Simulation summary

r2SCAN predicts that rhombohedral NaYZn(SO4)3 (R3c, #161) has an E(VB) − E(VB−1) of 0.00 eV.
r2SCAN gives monoclinic CsGaBP2O8(OH) (P2_1/c, #14) an E(VB) − E(VB−1) of 0.00 eV.
r2SCAN+rVV10 predicts that monoclinic Ca2SnGeTe4 (P2/m, #10) has an E(VB) − E(VB−1) of 0.89 eV.
r2SCAN gives tetragonal KAgC2 (P4/mmm, #123) an E(VB) − E(VB−1) of 0.00 eV.
r2SCAN+rVV10 predicts that TlErSe2 (R-3m) has an E(VB) − E(VB−1) of 0.99 eV.
r2SCAN predicts that CaAu2F8 (I422) has an E(VB) − E(VB−1) of 0.05 eV.
r2SCAN gives Na5GeAs3 (P21/c) an E(VB) − E(VB−1) of 0.00 eV.
r2SCAN gives monoclinic FrAl5S8 (C2/m, #12) an E(VB) − E(VB−1) of 0.04 eV.